* NiAl (Pm-3m, #221), relaxed [100] tensile loading at a fixed hydrostatic pressure of −2 GPa, stress and strain measured from equilibrium at that pressure: r2SCAN meta-GGA (remark: past the first instability in r2SCAN) interatomic distance for the most elongated Ni–Ni neighbor pair under 55% tensile strain 4.451 Å, interatomic distance for the most elongated Ni–Ni neighbor pair under 57.5% tensile strain 4.522 Å, interatomic distance for the most elongated Ni–Ni neighbor pair under 60% tensile strain 4.594 Å, interatomic distance for the most elongated Ni–Ni neighbor pair under 62.5% tensile strain 4.666 Å, interatomic distance for the most elongated Ni–Ni neighbor pair under 65% tensile strain 4.738 Å, interatomic distance for the most elongated Ni–Ni neighbor pair under 67.5% tensile strain 4.810 Å